acetic acid adsorbed on AlN(0001), with three F for every four top Al atoms, molecularly adsorbed at 1.00 per nm² | HSE06-D3//r2SCAN+rVV10 (remark: not checked against measurements; the slab has an unscreened polarization field; a bond of the surface opens) | adsorption energy (negative if bound) -3.06 eV